First-principles data

[r²SCAN] alpha-quartz SiO2 (P3221), B on Si's site, charge -1: average partial charge from Bader analysis of 4 oxygen atoms 1.5 Å away from the defect center = -1.60 e, average partial charge from Bader analysis of 4 silicon atoms 2.9 Å away from the defect center = 3.23 e, average partial charge from Bader analysis of 4 oxygen atoms 3.5 Å away from the defect center = -1.62 e, average partial charge from Bader analysis of 2 oxygen atoms 3.7 Å away from the defect center = -1.62 e, net Bader charge of one oxygen atom located 3.8 Å from the centre of the defect = -1.62 e
[r²SCAN] α-Al2O3 (R-3c), Na on Al's site, charge -2: net Bader charge of one oxygen atom located 4.2 Å from the centre of the defect = -1.68 e
[r²SCAN] monoclinic HfO2, O monovacancy next to N at the O position, +3 charge state, on the oxygen site with 3 hafnium neighbors between 2.04 and 2.14 Å: net Bader charge of one oxygen atom located 2.9 Å from the centre of the defect = -1.37 e, net Bader charge of one hafnium atom located 2.9 Å from the centre of the defect = 2.63 e, net Bader charge of one oxygen atom located 3.0 Å from the centre of the defect = -1.33 e, net Bader charge of one hafnium atom located 3.1 Å from the centre of the defect = 2.61 e, net Bader charge of one oxygen atom located 3.3 Å from the centre of the defect = -1.34 e, net Bader charge of one hafnium atom located 3.5 Å from the centre of the defect = 2.60 e